Q: What does VASP (r2SCAN) give for Zn-doped GaP (2×10¹⁶ cm⁻³) under +0.6% strain (remark: the next with an even envelope)?
A: The splitting to the next level is 34.9 meV.

Q: What does effective-mass theory with HSE06 parameters and dopant level give for InP at strain ε = +0.58% (Cd content 1×10¹³ cm⁻³) (remark: the next with an even envelope)?
A: The splitting to the next level is 28.1 meV.

Q: What does effective-mass theory with HSE06 parameters and dopant level give for Mg-doped GaP (5×10¹⁶ cm⁻³) under +0.6% strain (remark: the next with an even envelope)?
A: The splitting to the next level is 32.6 meV.

Q: What does VASP (PBEsol) give for Si with 2×10¹³ cm⁻³ Ga at +0.38% strain (remark: the next with an even envelope)?
A: The splitting to the next level is 25.6 meV.